DFT results

| Crystal | Symmetry | Case | Method | Result |
|---|---|---|---|---|
| ordered Ta0.5Nb0.5 | Pm-3m | - | PW91 | second-order elastic constant C44 41.71 GPa; Drude plasma energy ħω_p averaged over directions 8.864 eV; directionally averaged resistivity–mean free path product 4.087 10⁻¹⁶ Ω m²; ν_H 0.385; longitudinal wave velocity of the polycrystalline aggregate 4.460 km/s; polycrystalline transverse sound velocity 1.930 km/s |
| HfSiC2 | P-4m2 | - | PBEsol | second-order elastic constant C44 18.42 GPa; ν_H 0.400; longitudinal wave velocity of the polycrystalline aggregate 5.531 km/s; polycrystalline transverse sound velocity 2.256 km/s; Θ_D (elastic) 323.9 K |
| RbLiO | P4/nmm | - | PBEsol | second-order elastic constant C44 5.82 GPa; ν_H 0.127 |
| MgGeN2 | P3m1 | +3% biaxial strain in the (0001) plane | PBEsol | second-order elastic constant C44 60.85 GPa; strain-induced change in total energy 19.04 meV/atom; mean in-plane normal stress in the tension-positive convention 8.202 GPa; ν_H 0.253; longitudinal wave velocity of the polycrystalline aggregate 6.967 km/s; polycrystalline transverse sound velocity 4.004 km/s |